5-layer stack of WS2 in AbA BcB CbC BcB CaC stacking, sites lettered from the bottom, anions in capitals by r2SCAN+rVV10 => out-of-plane distance between the interfacial atomic planes of layers 1 and 2 from the bottom 3.126 Å, out-of-plane distance between the interfacial atomic planes of layers 2 and 3 from the bottom 3.125 Å, out-of-plane distance between the interfacial atomic planes of layers 3 and 4 from the bottom 3.126 Å, out-of-plane distance between the interfacial atomic planes of layers 4 and 5 from the bottom 3.126 Å
multilayer WSe2 (N = 4) in the AbA–CaC–AbA–BaB stacking arrangement, sites lettered from the bottom, anions in capitals by LDA (remark: not checked against measurements) => out-of-plane distance between the interfacial atomic planes of layers 1 and 2 from the bottom 3.083 Å, out-of-plane distance between the interfacial atomic planes of layers 2 and 3 from the bottom 3.090 Å, out-of-plane distance between the interfacial atomic planes of layers 3 and 4 from the bottom 3.064 Å
a 5-layer stack of MoS2 in AbA BcB CaC AcA BaB stacking, sites lettered from the bottom, anions in capitals by r2SCAN+rVV10 => out-of-plane distance between the interfacial atomic planes of layers 1 and 2 from the bottom 3.100 Å, out-of-plane distance between the interfacial atomic planes of layers 2 and 3 from the bottom 3.091 Å, out-of-plane distance between the interfacial atomic planes of layers 3 and 4 from the bottom 3.110 Å, out-of-plane distance between the interfacial atomic planes of layers 4 and 5 from the bottom 3.100 Å